Formula & Symmetry & System & experimental value & Theory & Remark & Result \\
\hline
In2BaGe2 & P-3m1, trigonal & - & - & DFT (PBEsol) & - & crystal density 6.16 g cm⁻³; energy relative to competing phases 14 meV atom⁻¹; density of states at the Fermi level 0.13 per eV per atom \\
Sn3SrSe4 & Pm, monoclinic & - & - & a photodiode's simulation (drift-diffusion, with HSE06's gap and carriers and r2SCAN+rVV10's spectrum) & - & photodiode cut-off frequency 6.26 GHz; product of 3 dB bandwidth and QE 6.20 GHz; saturation photocurrent per unit area 1332.3 A/cm²; quantum efficiency η at λ = 980 nm 99 % \\
MoGa2O6 & P42/mnm, tetragonal & - & - & HSE06 hybrid DFT & - & net magnetic moment μ 0.00 μB/atom \\
ordered Mg0.2Cd0.8S & I-4, tetragonal & Na_Cd & - & the study of a defect (r2SCAN+rVV10, against HSE06's band edges, with one trapped carrier's self-interaction removed) & - & formation energy of the defect with the Fermi level at mid-gap, under growth conditions that favour it 0.69 eV \\
Pd3BaSb & Imma, orthorhombic & - & - & r2SCAN meta-GGA & - & crystal density 7.97 g cm⁻³; energy relative to competing phases 41 meV atom⁻¹; cohesive energy 4.07 eV/atom; density of states at the Fermi level 0.34 per eV per atom \\
Pb3BaTe4 & R-3m, rhombohedral & temperature: 600, bands: hse06, carriers: holes, doping: 19 & - & strained cells' stresses (r2SCAN+rVV10) & - & longitudinal elastic constant supplied to AMSET 73 GPa \\
Rb2SnTe5 & I4/mcm & - & - & r2SCAN+rVV10 & - & cell volume per atom 36.5 Å³ per atom \\
AgOF & P21/c, monoclinic & - & - & r2SCAN meta-GGA & - & net magnetic moment μ 0.00 μB/atom \\
CdGaAlSe4 & I-4 & - & - & HSE06 hybrid DFT & - & calculated lowest direct bandgap 2.60 eV; crystal density 4.74 g cm⁻³; energy relative to competing phases 0 meV atom⁻¹ \\
Rh2CaO4 & Pnma, orthorhombic & - & - & r2SCAN meta-GGA & - & optical dielectric constant 7.86; lowest optical phonon frequency at Γ 97 cm^-1; maximum phonon frequency ω_max at Γ (with NAC) 669 cm^-1 \\
TiGa2O5(023) surface & Cmcm, orthorhombic & - & - & r2SCAN+rVV10 & - & surface energy per unit area 1.16 J/m2 \\
beta-GaO(OH) & Pmn21 & - & - & r2SCAN meta-GGA & - & highest Γ-point phonon frequency without LO–TO splitting 2749 cm^-1; Raman shift of the strongest line from 120 to 400 cm⁻¹ 212 cm^-1; differential Raman cross-section per unit volume of the most intense peak between 120 and 400 cm⁻¹ 45.8 10⁻⁹ per cm and steradian; fraction of the full spectrum's integrated Raman intensity due to the strongest line from 120 to 400 cm⁻¹ 20 %; total Raman scattering efficiency in the 120–400 cm⁻¹ range (excluding LO modes) 85.3 10⁻⁹ per cm and steradian \\
Cr2MoO6 & P42/mnm & - & - & r2SCAN+U & - & E_form -2.17 eV/atom \\
RuSrSi2 & Cmcm, orthorhombic & - & - & r2SCAN meta-GGA & - & net magnetic moment μ 0.00 μB/atom \\
Ni5Li3O10 & P1, triclinic & - & - & r2SCAN+U & - & calculated band gap 0.67 eV \\
CdSiAsP & I212121, orthorhombic & - & - & r2SCAN meta-GGA & - & r2SCAN λ_ep at a hole doping of 0.05 h⁺/atom 0.359; r2SCAN ω_ln for hole doping of 0.05 per atom 17.6 meV; anisotropic T_c at a doping of 0.05 holes per atom (r2SCAN) 0.4 K; r2SCAN superconducting transition temperature at a doping of 0.05 holes per atom 0.3 K \\
Pd3Li4 & I4/mmm, tetragonal & - & - & r2SCAN meta-GGA & - & E_p,mid/E_p,max of the three principal plasma energies 1; solar absorptivity of a planar surface 31 %; plasmonic quality factor −ε_1/ε_2 at 1064 nm 2.38; reflectance at 1064 nm 86 %; reflectivity difference ΔR between polarisations at λ = 1064 nm 0 points \\
Tl4LiF5 & I4/m, tetragonal & - & - & HSE06 hybrid DFT & - & calculated lowest direct bandgap 2.98 eV \\
L21 AlZrCu2 & - & - & - & Meep, on r2SCAN & - & wire grid polarizer contrast ratio at 365 nm 33.7 dB; wire-grid transmittance T at λ = 365 nm 64 % \\
Mg3Sc6O & R-3m, rhombohedral & - & - & Meep, on r2SCAN & - & wire grid polarizer contrast ratio at 193 nm 10.0 dB; wire-grid transmittance T at λ = 193 nm 25 % \\
GaMgF5 & C2/c, monoclinic & - & - & r2SCAN0 & without LO-TO splitting & highest Γ-point phonon frequency 714 cm^-1 \\
Os3Sn7 & Im-3m & - & - & r2SCAN meta-GGA & - & E_p,mid/E_p,max of the three principal plasma energies 1; solar absorptivity of a planar surface 52 %; visible light transmittance of a film 200 nm thick 0.00 %; plasmonic quality factor −ε_1/ε_2 at 555 nm 0.00; reflectance at 555 nm 36 %; reflectivity difference ΔR between polarisations at λ = 555 nm 0 points \\
Sc6Se5 & R3m, rhombohedral & - & - & r2SCAN meta-GGA & - & cell volume per atom 21.3 Å³ per atom \\
scheelite-type SrMoO4 & I41/a & - & formation enthalpy -1561.1 kJ/mol (298 K) & r2SCAN+rVV10 & - & E_form -2.82 eV/atom \\